Simulation summary

When erbium substituting for strontium (Er_Sr) in cubic SrTiO₃ is calculated with DD-RSH-CAM (remark: a further charge may be stable; this method missed its lab check), the max. stable charge state q is 1 e and the lowest charge state that is stable is 0.00 e.
When an Al atom (bonded to C and 2 Cl, and to N of the surface) of intact adsorbed AlMeCl2 on clean (100)-oriented TiN surface (surface concentration Γ = 0.86 nm⁻²) is calculated with r2SCAN+rVV10, the Al–C bond length is 1.95 angstrom, the Al–Cl bond length is 2.20 angstrom, the length of the Al-N bond to the substrate is 1.89 angstrom and the height above the topmost non-hydrogen atom of the adsorbate-free surface is 2.1 angstrom.
We ran LAK on r2SCAN geometries on a hydroxyl's H at an O vacancy holding two H (charge +2) in amorphous InGaZnO_x (In/Ga/Zn molar ratio 2/3/1) (remark: such values missed their lab check, which had only other elements; a learned potential made the glass; some sites include a lasting rearrangement of the glass) and found that its site-averaged ²H NMR quadrupolar coupling magnitude C_Q (8 sites) is 0.263 MHz, its ²H C_Q magnitude (min. of 8 sites) is 0.214 MHz, its magnitude of the ²H NQCC C_Q, highest of 8 sites is 0.290 MHz and its 1σ spread in the magnitude of C_Q(²H) across 8 sites is 0.027 MHz.
We ran rev-vdW-DF2 on an ordered monolayer of the aminosilane C14H16F17NSi (O-H* + R-SiMe2(NMe2) → O-SiMe2R* + HNMe2, R = 1H,1H,2H,2H-perfluorodecyl) on Si(111), with one OH on each top Si atom (2.61 molecules/nm², 1 per cell) and found that its tail gauche bond count is 0 per cell, its mean number of adsorbate–substrate bonds is 1 per molecule and its adsorbate silicon to surface oxygen bond length is 1.68 angstrom.
When the transition state in the aqueous oxidation of the Si-Ge bond of Si(GeH3)(OH)2-GeH3 (a cluster model of SiGe) by H2O2 (no further explicit waters, etchant at 1 mol/L, one-step oxidation; at this point: Si-O forms, Ge-O forms, Si-Ge breaks, O-O breaks and H transfer) is calculated with B3LYP-D4/C-PCM, the Si–Ge_LG distance (LG: leaving group) is 2.535 angstrom, the magnitude of the imaginary frequency ν‡ is 545 1/cm, the Si-O distance (forming bond) is 1.949 angstrom and the angle of the bond being formed to the leaving-group bond is 71 °.
When the band of the bend of CH bonded to two C and Rh (mixed with the in-plane vibration of H bonded to three Rh; the 6th highest in wavenumber of 6 such; 5 modes per cell) at the reacting site before the step C5H5* + H* → CpH (earlier: CpH dissociates at a bond to H) on bare rhodium (111) substrate (1.0 nm² supercell) is calculated with r2SCAN+rVV10 (remark: such values missed their lab check in r2SCAN+rVV10), the lowest harmonic frequency in the band is 766 1/cm and the harmonic wave number of the uppermost mode in the band is 802 1/cm.
We ran r2SCAN on W on Hf's site next to interstitial H in HfZrO4 (Pc) (net spin 1 μB at charge -2 and 0 μB at charge -3, in a metastable form at charge -3) (remark: the host also self-traps holes; such values missed their lab check) and found that its PL band width W(0 K) for hole capture by the -3 state is 0.44 eV.
We ran r2SCAN+rVV10 on a surface O atom (bonded to Hf, and to Ti of the adsorbate; level with the adsorbate-free surface's top heavy atom) beside the adsorbed product of the step O-H* + O-Ti(OiPr)3* → (O)2Ti(OiPr)2* + iPrOH (earlier: Ti(OiPr)4 binds at O-H and loses OiPr as iPrOH) on OH-terminated m-HfO₂(1̄11) (terminal OH: 2.3 nm⁻², bridging OH: 2.3 nm⁻²) (surface concentration Γ = 0.76 nm⁻²) (remark: the product may have lower forms) and found that its O–Hf bond length is 2.06 angstrom and its d(O–Ti_ads) is 1.75 angstrom.
We ran DD-PBE0 on HSE06 geometries on Ru on Zr's site in monoclinic ZrO2 (P21/c) (charge +2, spin 1, about C1 symmetry, nucleus: Zr with 7 O at 2.04 to 2.27 Å, 3.45 Å from the atom with the most spin) (remark: hardly checked against measurements for such a metal; the ground state is unsure; the isotropic part lacks core polarization) and found that its Zr-91 spin-dipolar hyperfine constant A_dip (A∥ = A_iso + 2A_dip) is -1.08 MHz.
When a free-standing 2.43 nm thick (010) film of HfSi2 (Cmcm) (16 atomic layers, both faces Si-terminated and cut 2.10 Å above the next Hf layer, 300 K, current along [001]) is calculated with RPBE on rescaled r2SCAN geometries (remark: not checked against measurements), the ballistic electrical conductance per unit width with a rigid -0.2 eV shift of the Fermi level is 16.0 G₀/nm, the ballistic electrical conductance per unit width with a rigid -0.1 eV shift of the Fermi level is 15.5 G₀/nm, the ballistic electrical conductance per unit width with a rigid +0.1 eV shift of the Fermi level is 13.6 G₀/nm and the ballistic electrical conductance per unit width with a rigid +0.2 eV shift of the Fermi level is 14.3 G₀/nm.
When germanium substituting for molybdenum (Ge_Mo) in MoP (P6̄m2, No. 187) (Δμi ≤ 0 and vacancy E_f ≥ 0 as the only bounds on the rich limits, no limits from other compounds) is calculated with optB86b-vdW on r2SCAN geometries (remark: not checked against measurements), the Ge impurity formation energy in the Mo-rich limit, referenced to bulk Ge is 3.86 eV and the Ge impurity formation energy in the P-rich limit, referenced to bulk Ge is 2.49 eV.
When the vacancy–tin complex (V_O–Sn_Ga) in beta-Ga₂O₃ (CN(Ga site) = 4 O at 1.84 Å on average, CN(O site) = 3 Ga at 1.91 Å on average, total moment 1 μ_B in the +2 charge state and 0 μ_B in the +1 charge state, using the metastable structure of the +2 charge state) is calculated with HSE06 (remark: one charge is never the lowest (negative U); the pair isn't bound at some charges), the (+2/+1) double donor level above the valence band is 1.13 eV and the (+2/+1) double donor level below the conduction band is 3.08 eV.
We ran RPBE on rescaled r2SCAN geometries on a free-standing 3.1 nm thick (111) film of TiSi2 (Fddd) (with a the shortest axis and c the longest, 50 atomic layers, both faces Si-terminated and cut 0.28 Å above the next Si layer) (remark: not checked against measurements; partly reconstructed from the ideal cut) and found that its energy per atom relative to the bulk crystal at 0 K (excess atoms referenced to diamond-structure Si) is 0.098 eV per atom and its 0 K surface excess energy per nominal area with a diamond-cubic silicon reservoir for off-stoichiometric atoms is 1.70 J m⁻².
We ran LAK on r2SCAN geometries on an O atom (bonded to 3 In and 1 Zn at 1.89 to 2.48 Å) in amorphous In-Zn oxide (In:Zn = 1:1) (defect-free, quenched sample 7) (remark: such values missed their lab check; a learned potential made the glass) and found that its ¹⁷O quadrupole coupling C_Q (eQV_zz/h) is 2.53 MHz.
We ran HSE06 on C on Si's site with added H near the interface of SiO2 on the polar faces of 4H-SiC (1.4 Å into the 4H-SiC from interface 2, the C face, (000-1), of 4H-SiC against SiO2) (remark: one site in one model; its depth differs with its charge; this method missed its lab check) and found that its isotropic part of the C1̄3 hyperfine tensor on the atom with the most spin, charge state +2 is 129.0 MHz.
When the reaction SiH3CH3* → CH3* + SiH3* on Si-terminated NbSi2(10-12) precovered with 9.1 Cl per nm² (1.53 nm² cell) is calculated with optB88-vdW//rev-vdW-DF2 (remark: the same calculation in rev-vdW-DF2 missed its lab check on clean surfaces' barriers; the layer has a lower arrangement that the search missed; the surface itself rearranges; the layer rearranges into a lower form than its reference; the search may have missed a lower arrangement of the layer; may include a further rebuilding of the surface; the clean surface was searched harder than the layer; only an estimate, as no saddle converged; it binds differently on the clean surface), the change in apparent activation energy relative to the clean surface, both measured from the gas phase is 0.62 eV.
When CN adsorbed on Al/Cu-terminated η2-CuAl(001) (axes b < c < a) is calculated with rev-vdW-DF2, the d(C_ads–Al_surf), shortest is 2.06 angstrom, the d(N_ads–Al_surf), shortest is 2.01 angstrom and the C-N bond length of the adsorbed species is 1.18 angstrom.
When zirconium substituting for aluminum (Zr_Al) in MgAl₂O₄ spinel (using elemental reference phases for the atomic chemical potentials) is calculated with rev-vdW-DF2 with HSE06 band edges (remark: not checked against measurements), the formation energy (EF = Eg/2) is 0.53 eV and the most stable charge state with the Fermi level at midgap is 1 e.
When an F atom (bonded to Mo; accepting 2 H bonds from N) of intact adsorbed MoF6 on OH/NH-terminated β-Si₃N₄(0001) with 6.0 OH nm⁻² and 6.0 NH nm⁻² (surface concentration Γ = 0.67 nm⁻²) is calculated with r2SCAN ΔSCF on r2SCAN+rVV10 geometries (remark: not checked against measurements; the surface is metastable, as it has a lower form; a bond of the surface opens), the F 1s binding-energy shift excluding final-state relaxation, relative to F bound to Mo in gaseous MoF₆ is -2.27 eV.
We ran r2SCAN+rVV10 on the reaction AlMe2(OiPr) → AlMe(OiPr)* + Me* (dissociative adsorption) on bare Pt(111) (1.07 nm² cell) (remark: this method missed its lab check on barriers; a higher saddle may lie on the way; a lower path may exist; its electronic state is in doubt; the saddle covers only a later part of the step; the saddle covers only part of the step) and found that its reverse barrier is 0.41 eV.
When gaseous InMeF2 (name: difluoro(methyl)indium) is calculated with G0W0@ωB97X-D3(BJ)//ωB97X-D3(BJ), the binding energy of occupied level 1 counted down from the HOMO, degenerate levels counted once is 11.8 eV.
We ran HSE06 on the oxygen interstitial (Oᵢ) in wurtzite AlN (P6₃mc, No. 186) (spin-polarized, total moment 1 μB at charge state +1 and 0 μB at charge state 0) (remark: the same atoms are lower as another defect) and found that its (+1/0) donor level above the valence band is 1.08 eV and its (+1/0) donor level below the conduction band is 4.51 eV.
We ran DLPNO-CCSD(T)/CBS//B3LYP-D4 plus ωB97M-V/SMD solvation on Si-H cleavage by OH⁻(aq) in SiH(SiH₃)₂-H (cluster model for Si) (2 added explicit waters, c(etchant) = 1 mol/L, along the associative path) (remark: this method missed its lab check; the change with temperature is unreliable; rough, as its top isn't a saddle) and found that its per-bond log10 TST rate (rate in s⁻¹) for 1 M etchant at T = 80 °C is 2.2.
When Hf on Si's site next to Hf on Si's site in α-quartz SiO2 (P3221) (charge +1, spin 1/2, about C1 symmetry, nucleus: Si with 4 O at 1.59 to 1.63 Å, 3.53 Å from the atom with the most spin) is calculated with r2SCAN on HSE06 geometries, the Voronoi spin population of the atom is 0.000 electrons.
We ran binary-encounter-Bethe (BEB) theory on Hartree-Fock orbitals with an ωB97M-V threshold on gaseous Ru(EtCp)2 (name: bis(ethylcyclopentadienyl)ruthenium) (remark: not checked against measurements) and found that its ⟨σ_ion v⟩ for Maxwellian electrons at kT_e = 2 eV is 2.1e-15 m³/s.
We ran r2SCAN on an O vacancy holding one H (charge 0; with one electron trapped on metals) in amorphous In-Ga-Zn oxide (In:Ga:Zn = 3:1:1) (remark: not checked against measurements; a learned potential made the glass; such forms are almost never the stable ones; most sites may ionize in a larger cell; some sites aren't minima in HSE06; some sites have a separate and much higher structure than the next lower charge's) and found that its second-moment width √M2 of the whole EPR spectrum from In, Ga and H hyperfine couplings (mean value for 12 sites) is 303.5 mT, its total In, Ga and H hyperfine broadening of the ESR signal (1σ), lowest of 12 sites is 100.6 mT, its highest root-mean-square width of the overall ESR hyperfine envelope from In, Ga and H nuclei among 12 sites is 467.0 mT and its standard deviation (1σ) across 12 sites of the overall rms ESR linewidth from In, Ga and H hyperfine coupling is 143.4 mT.
When an O atom (bonded to 1 In and 2 Ga; 3.57 Å from the defect) at an O vacancy holding two H (charge 0; as two H on metals; the missing O was bonded to 2 In and 1 Ga; nearest metals Ga at 1.7 Å, In at 2.2 Å, In at 2.2 Å, In at 3.6 Å and Ga at 3.7 Å) in amorphous In-Ga oxide (In:Ga = 1:1) is calculated with r2SCAN (remark: not checked against measurements; a learned potential made the glass; with the core hole its sign may differ), the O 1s XPS binding energy shift (initial-state approximation) referenced to the mean of all O sites in the defect-free film is 0.01 eV and the defect-induced initial-state shift in the O 1s binding energy of the same atom is 0.05 eV.
When the aqueous cleavage of the Si-O bond of Si(OH)3-OAl(OH)3⁻ (a cluster model of a silicate of Al) by water (helped by H3PO4) (3 further explicit waters, etchant at 1 mol/L, associative path) is calculated with ωB97M-V/C-PCM//B3LYP-D4 (remark: this method missed its lab check; the change with temperature is unreliable; the metal has fewer neighbors than in many solids, so may react far more easily than its film; the metal may hold too few waters; forms with a further bridge, which can be much lower, were left out), the per-bond log10 TST rate (rate in s⁻¹) for 1 M etchant at T = 80 °C is 2.6 and the per-bond log10 TST rate (rate in s⁻¹) for 1 M etchant at T = 160 °C is 2.2.
When a Si dangling bond (backed by two Ge and one O) near the interface of HfO2/SiO2 on Si0.75Ge0.25(001) strained to Si (0.4 Å into the Si0.75Ge0.25 from interface 4, the lower (001) face of Si0.75Ge0.25 against SiO2, total charge 0, reaction: Si• + H2 → Si-H + H) is calculated with LC-ωPBE (remark: one path at one site in one model; the same calculation in HSE06 missed its lab check), the energy of the separated products relative to the separated reactants is 0.76 eV.
We ran r2SCAN on Hf on La's site next to interstitial H in hexagonal La2O3 (P-3m1) (charge +2, on the O site with 4 La at 2.37 to 2.45 Å) (remark: such values missed their lab check) and found that its initial-state ΔBE(O 1s) vs. defect-free crystal (single atom at r = 0.5 Å from defect center) is 0.85 eV, its initial-state ΔBE(O 1s) vs. defect-free crystal (single atom at r = 2.5 Å from defect center) is 1.46 eV, its O 1s binding-energy shift from the defect-free crystal in the initial-state approximation (average of 2 atoms 2.7 Å from the defect center) is 0.57 eV, its initial-state ΔBE(O 1s) vs. defect-free crystal (single atom at r = 3.1 Å from defect center) is -0.04 eV, its initial-state ΔBE(O 1s) vs. defect-free crystal (single atom at r = 3.2 Å from defect center) is 0.51 eV and its initial-state ΔBE(O 1s) vs. defect-free crystal (single atom at r = 3.3 Å from defect center) is 0.54 eV.
We ran r2SCAN+rVV10//rev-vdW-DF2 on the bond-breaking step CH₃CH₂I* → C₂H₅* + I* on iodine-precovered iridium (111), 4.8 I nm⁻² (1.03 nm² surface supercell) (remark: not checked against measurements) and found that its reaction energy for separately adsorbed reactants and products is -0.75 eV.
We ran RPBE//rev-vdW-DF2 on Ni(iPr-amd)2 adsorbed on Ni/Si-terminated NiSi(111) precovered with 3.9 Cl per nm² (1.54 nm² cell, iPr-amd: N,N'-diisopropylacetamidinate) (remark: the same calculation in rev-vdW-DF2 missed its lab check on clean surfaces; the surface itself rearranges; the layer rearranges into a higher form than its reference, and a lower one may exist; an adsorbed state may be short-lived; the search may have missed a lower arrangement of the layer; it binds differently on the clean surface) and found that its coverage-induced change in adsorption energy from the clean surface (positive if weaker) is 2.02 eV.